Simulation summary

[LDA] TaNbC2 (11-20) (No. 187), slab thickness = 9.2 Å: density of states within about 0.2 eV of the Fermi energy = 0.360 states/eV per atom
[PBE] CrMnTe2 (P-3m1), (10-10) surface, 7.1 Å film: density of states within about 0.2 eV of the Fermi energy = 0.593 states/eV per atom, spin polarization near the Fermi level = 1.79 %, maximum local spin moment = 4.031 μ_B
[PBE] RuRhCo2 (110) (No. 123), slab thickness = 7.4 Å: density of states within about 0.2 eV of the Fermi energy = 1.691 states/eV per atom, spin polarization near the Fermi level = -24.50 %, maximum local spin moment = 1.576 μ_B
[PBE] RhTe2 (Pnnm), (100) surface, 5.4 Å film: density of states within about 0.2 eV of the Fermi energy = 0.776 states/eV per atom
[PBE] D023 ZrAl3 (I4/mmm), (100) surface, 4.0 Å film: density of states within about 0.2 eV of the Fermi energy = 0.636 states/eV per atom
[PBE] rutile-type iridium dioxide (100), slab thickness = 6.7 Å: density of states within about 0.2 eV of the Fermi energy = 0.755 states/eV per atom
[PBEsol] TiNbSi4 (010) (No. 38), slab thickness = 5.3 Å: density of states within about 0.2 eV of the Fermi energy = 0.662 states/eV per atom
[PBEsol] molybdenum, slab model of the (001) surface, ≈8 Å thick, Mo → Nb substitution at the outermost Mo sites: density of states within about 0.2 eV of the Fermi energy = 1.105 states/eV per atom